1. hexagonal Ga2 Ni3 Tm1 in P6/mmm: r2SCAN meta-GGA (remark: 4f moments left out) net moment 0.00 μB/atom
2. V2RuOs in Fm-3m, (111) surface: r2SCAN meta-GGA surface energy 2.96 J/m2
3. monoclinic Hf3 N5 Sc3 in Cm: r2SCAN meta-GGA net moment 0.00 μB/atom
4. La3BeAlS7 in P63: r2SCAN meta-GGA shear modulus 28 GPa, Young's modulus 72 GPa
5. scheelite-type yttrium orthovanadate(001): r2SCAN+rVV10 semilocal electron affinity 4.40 eV, semilocal ionisation energy 7.57 eV
6. monoclinic S3 V1 in P21/m: r2SCAN+D4 barrier to sliding 1.46 meV/Å², barrier to sliding, at the harder gap if there are two 1.46 meV/Å²
7. orthorhombic B1 Fe1 W1(103) in Pnma: r2SCAN meta-GGA surface energy 3.34 J/m2
8. Pb4Hf3TiO12 in Pm: derived from HSE06, and from the study of self-trapping (r2SCAN, with the carrier's self-interaction removed), with any spin-orbit correction calculated band gap, with any spin-orbit shift, less the depth of the self-trapped electron's level 2.15 eV